## AgMg2AlSe4 (space group I-42m, No. 121)
r²SCAN results
heat of formation: -1.11 eV per atom

## corundum V2O3 (space group R-3c), -2% biaxial strain in the (10-10) plane
r²SCAN results
magnetic moment per atom: 0.80 Bohr magnetons per atom

## LaFe2 (space group Fd-3m, No. 227)
PBEsol results
D_calc: 8.615 g/cm^3
average nearest-neighbor distance ⟨dNN⟩: 2.723 Å
cell length a: 7.284 Å
average distance from the La site to its 16 nearest neighbors: 3.053 Å

## VAl (space group Cmmm)
r²SCAN results
atomic volume: 14.0 A^3/atom

## SnNi3Ge2 (space group P6/mmm, No. 191)
PBEsol results
electronic DOS in a window of about ±0.2 eV centered on the Fermi energy: 0.600 states/eV per atom
arithmetic mean of the Voigt and Reuss shear moduli: 63.07 GPa
VRH-averaged elastic modulus E: 165.4 GPa
elastic modulus C11: 233.2 GPa
elastic modulus C12: 113.0 GPa
elastic modulus C13: 93.54 GPa

## TaTiN2 (space group P31m)
vdW-DF-cx results
electronic DOS in a window of about ±0.4 eV centered on the Fermi energy: 0.412 states/eV per atom

## CsNaLa2O4 (space group P-6m2, No. 187)
MS-PBEl results
atomic volume: 19.2 A^3/atom

## Mg3CdO4 (space group R-3m, No. 166)
LDA results
remark: doubtful
directionally averaged hole effective mass (harmonic mean): 0.966 m_0

## FePdPt2 (space group P4/mmm), +0.75% uniaxial strain along [110]
r²SCAN results
cell length a: 3.900 Å
c lattice constant: 3.849 Å
D_calc: 15.68 g/cm^3
average nearest-neighbor distance ⟨dNN⟩: 2.739 Å
minimum distance from Fe to its nearest neighbors: 2.739 Å
longest Fe bond length in the first coordination shell: 2.768 Å

## Sn3GeO8 (space group R-3)
r²SCAN results
heat of formation: -1.72 eV per atom

## Pd2InF8 (space group C2/m)
vdW-DF-cx results
remark: doubtful: it includes the strain energy of another functional's geometry
heat of formation: -1.69 eV per atom

## W6RhNi (space group Pm-3)
MACE-MPA-0 (machine-learned potential) results
heat of formation: 0.07 eV per atom